DFT results

At the r2SCAN level, Zr3TaO3NS4 (P21, monoclinic) shows a formation energy of -2.37 eV/atom.
At the r2SCAN level, Pt4InBiTe2 (P-6m2, hexagonal) shows a formation energy of -0.34 eV/atom.
According to r²SCAN+rVV10, K2AuGa (R3m, rhombohedral) has a formation energy of -0.19 eV/atom.
At the r2SCAN level, W6ReIr (Pm-3) shows a formation energy of 0.00 eV/atom.
According to r²SCAN+rVV10, ZrPo3 (P21/m, monoclinic) has a formation energy of -0.57 eV/atom.
At the r2SCAN level, LiCu (Pm-3m, cubic) shows a formation energy of 0.09 eV/atom.
At the HSEsol level, Sc2Au3Sb3 (Imm2, orthorhombic) shows a formation energy of -0.69 eV/atom.
According to r2SCAN, Zr7TaN8 (P63/mmc, hexagonal) has a formation energy of -1.84 eV/atom.
At the r2SCAN level, NiIr2Zn (I4/mmm, tetragonal) shows a formation energy of -0.01 eV/atom.
According to r²SCAN+rVV10, Cs2RbBiTe3 (P213, cubic) has a formation energy of -0.96 eV/atom.
At the r²SCAN+rVV10 level, PbYBiZrO6 (P4bm, tetragonal) shows a formation energy of -2.68 eV/atom.
According to PBEsol, YO (Fm-3m) has a formation energy of -2.94 eV/atom.
According to HSE06, LaZnSiH (P3m1, trigonal) has a formation energy of -0.69 eV/atom.
At the r2SCAN level, MnFe5Si2 (P4/mmm, tetragonal) shows a formation energy of -0.17 eV/atom.
According to HSE06, MgIn2P12N22 (Pm, monoclinic) has a formation energy of -0.45 eV/atom.
At the r2SCAN level, Ta3Nb3Sn2 (Amm2) shows a formation energy of -0.12 eV/atom.
At the r2SCAN level, TiGe7O16 (P2, monoclinic) shows a formation energy of -1.97 eV/atom.
According to PBEsol, CoBe8Ga (R3m, rhombohedral) has a formation energy of -0.04 eV/atom.
According to r2SCAN, ZrTaC2 (R-3m, rhombohedral) has a formation energy of -0.90 eV/atom.
According to r²SCAN+U, Ga2O3 (Immm, orthorhombic) has a formation energy of -2.05 eV/atom. When Ga2O3 (C2/m) is measured, the formation enthalpy is -1079 kJ/mol.
According to HSE06, MnF2 (Pbcn) has a formation energy of -2.92 eV/atom. Measurements on MnF2 (P42/mnm) find a formation enthalpy of -189 kcal/mol (298 K).
At the r²SCAN+D4 level, CdI2-type GeTe2 shows a formation energy of 0.09 eV/atom.
At the r2SCAN level, SrWMoO7 (P21/c) shows a formation energy of -2.54 eV/atom.
According to r2SCAN, LiZn2InS4 (I-42m, tetragonal) has a formation energy of -1.05 eV/atom.